r2SCAN predicts that tetragonal ordered Hf0.75Zr0.25O2 in #115 has a calculated E_gap of 4.89 eV. optB88-vdW gives rhombohedral ordered ZnSe0.5Te0.5 in #160 a calculated E_gap of 0.42 eV. Experiment gives ZnSe0.5Te0.5 (alloy, F-43m) a band gap of 2.12 eV. GLLB-SC predicts that tetragonal Pb2ScSbO6 in #139 has a calculated E_gap of 4.90 eV. PBEsol predicts that Zr2SSe3 in C2 has an effective mass of electrons of 0.98 m0.